Calculated properties

Task: estimate the r2SCAN ΔSCF on r2SCAN+rVV10 geometries result for a C atom (bonded to 3 C and Ru) of intact adsorbed Ru(EtCp)2 on distorted, bare (100) slab of cubic TaN (surface concentration Γ = 0.65 nm⁻²) (remark: not checked against measurements; the thin slab distorts; the surface is metastable, as it has a lower form; a lower magnetic state wasn't used; partly dissociated, with a bond stretched by over 18%; the slab is probably too thin, so it may be 0.4 eV off; a bond of the surface opens).
Answer: core-level C 1s binding-energy shift (relative to C bonded to 3 C and Ru in gaseous Ru(EtCp)2, after adding the adsorbate-free surface's work function) -1.82 eV, initial-state part of the C 1s shift (relative to C bonded to 3 C and Ru in gaseous Ru(EtCp)2, after adding the adsorbate-free surface's work function) 0.21 eV and final-state (screening) part of the C 1s shift (relative to C bonded to 3 C and Ru in gaseous Ru(EtCp)2, after adding the adsorbate-free surface's work function) -2.03 eV

Q: What does rev-vdW-DF2 give for adsorbed HCHO on Rh(111) (cyclopentadienyl precoverage 1.9 nm⁻²) (supercell area of 1.57 nm²) (remark: this method missed its lab check on clean surfaces; the clean surface's cell may differ in width)?
A: The change in adsorption energy from the clean surface (positive if weaker) is 0.00 eV.

Q: What does DFT-r2SCAN give for a Ga atom (bonded to 5 O; 2.52 Å from the defect) at interstitial H (charge +1; as a hydroxyl; nearest metals Ga at 2.3 Å, Ga at 2.5 Å, In at 2.5 Å, Ga at 2.6 Å and Ga at 3.0 Å) in amorphous ternary oxide containing indium and gallium in a mole ratio of 1 to 5 (remark: such values missed their lab check; a learned potential made the glass; the sign means little, as η is near 1)?
A: The quadrupole coupling C_Q of ⁷¹Ga is 15.2 MHz and the field-gradient asymmetry η is 0.97.

Q: What does RPBE give for gold solute on a cobalt site at an edge ⟨a⟩ dislocation on the basal plane of Co (P6_3/mmc, #194) (1/3⟨11-20⟩(0001) slip system, line direction ξ = ⟨1-100⟩, 1 defect per 8.7 Å of line length)?
A: The distance from Au to its nearest atom (at the core) is 2.56 Å, the Löwdin charge of Au (at the core) is 0.28 e, the Hirshfeld moment of Au (at the core) is 0.07 μB, the distance of its best site from the core's centre is 3.1 Å and the excess Voronoi volume of its best site in the clean core is 6.3 %.

Q: What does DFT-HSE06 give for F on O's site next to S on O's site in α-quartz SiO2 (P3221) (charge 0, spin 1/2, about C1 symmetry, nucleus: F with 1 Si at 1.58 Å, part of the defect, 2.88 Å from the atom with the most spin) (remark: this charge is never the stable one; in a test radical the isotropic part was over 25% off the all-electron value)?
A: The principal ¹⁹F hyperfine value (smallest in size) is -0.25 MHz, the principal ¹⁹F hyperfine value (middle in size) is -3.86 MHz, the principal ¹⁹F hyperfine value (largest in size) is -4.02 MHz and the core-polarization part of the isotropic ¹⁹F hyperfine coupling is 0.32 MHz.

Q: What does r2SCAN+rVV10 give for the band of the wag of CH2 bonded to C and three Ru (2 modes per cell) at the reacting site after the step ZnEt* → Zn* + Et* (earlier: ZnEt2 dissociates at its bond to Et) on pristine Ru(0001) (1.0 nm² surface cell) (remark: such values missed their lab check in r2SCAN+rVV10; the product may have lower forms)?
A: The harmonic wavenumber of the band's lowest mode is 1376 cm-1 and the harmonic wavenumber of the band's highest mode is 1387 cm-1.

Task: estimate the DFT-HSE06 result for an O–Hf defect pair (O(i)–Hf(Al)) in corundum (Al2O3) (charge 0, spin 1/2, about C1 symmetry, nucleus: O with 3 Al at 1.79 to 1.99 Å and 1 Hf at 2.00 Å, 3.77 Å from the atom with the most spin) (remark: this charge is never the stable one).
Answer: isotropic ¹⁷O hyperfine coupling a -9.96 MHz, axial ¹⁷O hyperfine coupling b (A∥ = a + 2b) -6.24 MHz, quadrupole coupling eQVzz/h of ¹⁷O 2.58 MHz, field-gradient asymmetry η 0.16, net spin on the atom (in its Voronoi cell) 0.032 electrons and net s spin on the atom (in its PAW sphere) 0.001 electrons

Task: estimate the DD-r2SCAN result for a H–S defect pair (H(i)–S(As)) in GaAs (spin magnetic moments of 0 and 1 μB in charge states +2 and +1, respectively, metastable in charge state +2) (remark: one charge is never the lowest (negative U); the pair isn't bound at some charges).
Answer: transition level above valence band (+2/+1) 0.48 eV and transition level below conduction band (+2/+1) 0.87 eV

Task: estimate the r2SCAN+rVV10//rev-vdW-DF2 result for the reaction Al(hfac)Cl2* → Al(hfac)Cl* + Cl* on Al/Cu-terminated θ-CuAl2(101) (hfac: hexafluoroacetylacetonate) (remark: the same calculation in rev-vdW-DF2 missed its lab check; the surface itself rearranges; an earlier saddle may be higher).
Answer: activation barrier from the adsorbed reactant 0.11 eV

Q: What does HISS give for a Ga dangling bond (backed by three N) with Mg in place of the Ga near the interface of Al2O3 on Al0.25Ga0.75N(0001) (0.8 Å into the Al0.25Ga0.75N from interface 1, the Ga face, (0001), of Al0.25Ga0.75N against Al2O3) (remark: one site in one model; shallow levels aren't counted)?
A: The stable charge across the gap of Al0.25Ga0.75N is 0.00 e.

Task: estimate the RPBE result for Zr at the Mo(110)/Ru(0001) coincidence interface (one impurity atom per 1.05 nm², near-coincidence match of 15:16 surface cells, in-plane rotation 24.7°, misfit accommodated by straining the ruthenium 3% and 0.9%) (remark: the same calculation in r2SCAN missed its lab check; an idealized interface, with no sites tried inside the Ru).
Answer: Rice-Wang change in the work of separation per solute atom (negative if embrittling) (solute on the Mo fracture surface) -0.54 eV

Q: What does DFT-r2SCAN give for Mg substituting for Si at the (113) twin boundary in C54 TiSi2 (1.4 solute atoms per nm², with a the shortest axis and c the longest)?
A: The shortest Mg-Si distance is 2.77 Å, the shortest Mg-Ti distance is 2.88 Å, the Bader charge of the Mg solute is 1.57 e and the expansion normal to the boundary, relative to the clean one is 0.06 Å.

Task: estimate the PBE0-D3(BJ)//ωB97X-D3(BJ) result for the bimolecular oxidative-addition reaction between RhCl3(g) and HBr(g) producing RhHBrCl3(g) (remark: the same calculation in ωB97M-V missed its lab check on activation energies; a ground state's spin is unsure).
Answer: activation enthalpy at 298 K (from separated reactants, triplet path) 45.8 kJ/mol

Task: estimate the r2SCAN ΔSCF result for an In atom (with a share of the trapped electrons; neighbours O at 2.08, 2.17, 2.23 and 2.39 Å; nearest metal In at 2.96 Å; 3.98 Å from the defect) at an O vacancy holding one H (charge -1; as H on metal; the missing O was bonded to 4 Zn; nearest metals Zn at 1.8 Å, Zn at 1.9 Å, Zn at 2.1 Å, Zn at 2.1 Å and Ga at 3.5 Å) in amorphous multicomponent oxide with In, Ga and Zn cations in a mole ratio of 5:1:6 (remark: not checked against measurements; a learned potential made the glass; it may ionize in a larger cell; metals trap two of the electrons, and in HSE06 such forms are almost never as stable as charge +1; without the cell's charged background, about 0.2 eV higher per unit of positive charge).
Answer: core-level In 3d binding-energy shift (relative to its element's mean in the defect-free film) -0.96 eV

Q: What does RPBE//rev-vdW-DF2 give for Rh(CH2CHCH2)(CO)2* → Rh(CO)2* + CH2CHCH2* on H-precovered (7.9 nm⁻²) Al/Rh-terminated RhAl(110) (supercell area of 1.01 nm²) (remark: the surface itself rearranges; the layer rearranges into a higher form than its reference, and a lower one may exist)?
A: The activation barrier from the adsorbed reactant is 1.78 eV, the energy of the transition state relative to the gas-phase reactant is 1.15 eV and the energy of the transition state less that on the clean surface, both relative to the gas is 1.84 eV.

Task: estimate the r2SCAN on HSE06 geometries result for a Ge–Al defect pair (Ge(Zr)–Al(Zr)) in monoclinic ZrO2 (charge 0, spin 1/2, about C1 symmetry, nucleus: Zr with 7 O at 2.03 to 2.29 Å, 2.21 Å from the atom with the most spin) (remark: a lower, rearranged state exists).
Answer: quadrupole coupling eQVzz/h of ⁹¹Zr 32.5 MHz and net spin on the atom (in its Voronoi cell) -0.009 electrons

Task: estimate the RPBE result for an O vacancy near the interface of HfO2 on Si(001) (1.1 Å into the amorphous HfO2 from interface 1, the upper (001) face of Si against HfO2, total charge 0, reaction: the O vacancy + H2 → 2 H on its cations) (remark: one path at one site in one model; the bonds that change differ from those named; more than one step, with one saddle converged; not checked against measurements).
Answer: energy of the transition state relative to the neutral site alone and H2 in the gas 1.33 eV

Task: estimate the r2SCAN+rVV10 result for the etch step *W + *OH + HBr(g) → *W-Br + H2O(g) (HBr turning OH into H2O; once the site has reacted with 1 HBr) on (2×1)-O/W(110) with ½ ML O in threefold hollow sites (1.13 nm² supercell).
Answer: zero-point correction to the adsorption energy before reaction 0.03 eV

Task: estimate the DFT-r2SCAN result for the metal atom (of those within 4 Å) whose 1s level changes most at interstitial H (charge +1) in amorphous InGaZnO4 cooled from the melt at 3 K/ps (remark: such values missed their lab check; a learned potential made the glass; some sites include a lasting rearrangement of the glass).
Answer: size of the quadrupole coupling C_Q of ⁷¹Ga (mean over 8 sites where that is Ga) 17.6 MHz, size of the quadrupole coupling C_Q of ⁷¹Ga (lowest of 8 sites where that is Ga) 3.2 MHz, size of the quadrupole coupling C_Q of ⁷¹Ga (highest of 8 sites where that is Ga) 33.1 MHz and scatter (1σ) of the size of the quadrupole coupling C_Q of ⁷¹Ga (over 8 sites where that is Ga) 10.0 MHz

Task: estimate the DFT-r2SCAN result for an O atom (bonded to 2 In and 2 Zn; 2.29 Å from the defect) at interstitial H (charge +1; as a hydroxyl; nearest metals Zn at 2.4 Å, Zn at 2.4 Å, Zn at 2.5 Å, Zn at 2.6 Å and In at 2.8 Å) in amorphous ternary oxide containing indium and zinc in a mole ratio of 1 to 2 (remark: not checked against measurements; a learned potential made the glass; without the cell's charged background, about 0.2 eV higher per unit of positive charge; with the core hole its sign may differ).
Answer: initial-state O 1s binding-energy shift (relative to its element's mean in the defect-free film) 0.24 eV and initial-state O 1s binding-energy shift (relative to the same atom without the defect) 0.07 eV

Task: estimate the r2SCAN+rVV10 result for monoclinic P21/c HfO2 with 3.12% Sr substitution on the cation sublattice and, on the O sublattice, 1.56% charge-compensating plus 1.56% uncompensated vacancies (fully relaxed, single Hf31SrO62 SQS).
Answer: density 9.991 g/cm³ and effective polar phonon frequency 342 cm-1

Task: estimate the DFT-r2SCAN result for an O atom (bonded to 3 Ga; 2.83 Å from the defect) at an O vacancy holding one H (charge -1; as H on metal; the missing O was bonded to 3 Ga; nearest metals Ga at 1.6 Å, Ga at 1.7 Å, Ga at 2.2 Å, Ga at 3.2 Å and Ga at 3.3 Å) in amorphous ternary oxide containing gallium and zinc in a mole ratio of 5 to 1 (remark: not checked against measurements; a learned potential made the glass; metals trap two of the electrons; without the cell's charged background, about 0.2 eV higher per unit of positive charge; with the core hole its sign may differ).
Answer: initial-state O 1s binding-energy shift (relative to its element's mean in the defect-free film) 0.31 eV and initial-state O 1s binding-energy shift (relative to the same atom without the defect) -0.09 eV

Q: What does r2SCAN on HSE06 geometries give for an Y–C defect pair (Y(Hf)–C(O)) in monoclinic HfO2 (charge 0, spin 1/2, on the O site with 3 Hf at a mean 2.08 Å, about C1 symmetry, nucleus: O with 1 C at 1.47 Å and 3 Hf at 2.22 Å, 1.47 Å from the atom with the most spin) (remark: in a test radical the isotropic part was over 25% off the all-electron value)?
A: The isotropic ¹⁷O hyperfine coupling a is -20.2 MHz and the axial ¹⁷O hyperfine coupling b (A∥ = a + 2b) is -10.5 MHz.

Q: What does DFT-r2SCAN give for a N–Sc defect pair (N(i)–Sc(Ga)) in GaN (charge -1, C1 symmetry, local vibrational mode: the 5th highest of 5, in a phonon gap) (remark: its lab check passed, but had no case like this; the structure may be metastable in r2SCAN)?
A: The harmonic wavenumber is 375 cm-1, the harmonic wavenumber (¹⁵N in place of ¹⁴N at the defect's N) is 371 cm-1 and the harmonic wavenumber (¹⁵N in place of ¹⁴N at an N 1.45 Å from the defect's N) is 370 cm-1.